First-principles data

## bilayer with MoSTe on top of WSSe
r2SCAN+rVV10 with HSE06 band edges results
CBO (MoSTe − WSSe): 0.030 eV

## bilayer with MoTeS on top of ZrS₂
r2SCAN+rVV10 with HSE06 band edges results
CBO (MoTeS − ZrS₂): 0.244 eV

## bilayer with MoSeS on top of MoSSe
r2SCAN+rVV10 with HSE06 band edges results
CBO (MoSeS − MoSSe): -0.677 eV

## In2Se3-oct on ZrSe3
r2SCAN+rVV10 with HSE06 band edges results
remark: unreliable, as it has next to no gap
CBO (In₂Se₃-oct − ZrSe₃): -0.559 eV

## In2Se3-tet on PtSSe
r2SCAN+rVV10 with HSE06 band edges results
CBO (In₂Se₃-tet − PtSSe): -0.107 eV

## bilayer with HfS₂ on top of WSi₂N₄
r2SCAN+rVV10 with HSE06 band edges results
CBO (HfS₂ − WSi₂N₄): -1.947 eV

## bilayer with WSeTe on top of MoSeTe
r2SCAN+rVV10 with HSE06 band edges results
CBO (WSeTe − MoSeTe): 0.219 eV

## bilayer with ZrSe₃ on top of HfS₂
r2SCAN+rVV10 with HSE06 band edges results
CBO (ZrSe₃ − HfS₂): 0.264 eV